Computed values

DFT (PBEsol) gives V(Pb)⁰ (8-fold site) in shandite-type Pb2Rh3Se2 (28-atom cell) an average nearest-neighbor outward relaxation at the defect site of 0.072 Å and a largest atomic shift in the host crystal of 0.096 Å.
DFT (PBE) gives Al4CuPt (110) [Cmme, orthorhombic] (8.9 Å film) a work function Φ of 4.3 eV.